Calculated properties

At the r2SCAN on r2SCAN+rVV10 geometries level, a free-standing (210) film of 3 cation layers cut from antipolar orthorhombic (Pbca) Hf0.5Zr0.5O2 (indexed on a 10.0 × 5.2 × 5.1 Å cell, Hf and Zr in alternate planes, bare) (remark: not checked against measurements; it may have no barrier to the lower form; only metastable) shows a specific surface energy (mean of both faces) of 1.90 J m⁻², an energy above the bulk monoclinic (P21/c) polymorph of 1490.4 meV per cation and an abs. face-to-face vacuum-level offset of 0.00 eV. At the PBEsol on r2SCAN+rVV10 geometries level, a vacuum-separated HfO2 (111) slab containing 5 cation planes and constructed from the cubic structure (space group Fm-3m) (at -1.5% biaxial strain, bare, held to its symmetry) (remark: not checked against measurements; keeps its phase only while its symmetry is held) shows a specific surface energy (mean of both faces, relative to the equally strained crystal) of 0.90 J m⁻², an energy with respect to strain-free monoclinic bulk (P21/c) of 457.2 meV per cation and an abs. face-to-face vacuum-level offset of 0.00 eV. At the one-shot HSE06 on r2SCAN+rVV10 orbitals and geometries level, an unsupported (001) nanosheet comprising 6 cationic layers of m-ZrO2 (P21/c) (bare slab subjected to a biaxial strain of +3%) (remark: not checked against measurements) shows a specific surface energy (mean of both faces, relative to the equally strained crystal) of 1.43 J m⁻², an energy with respect to strain-free monoclinic bulk (P21/c) of 511.6 meV per cation and an E_rel of the parent bulk at equal strain (ref. unstrained bulk m-phase, P21/c) of 88.0 meV per cation.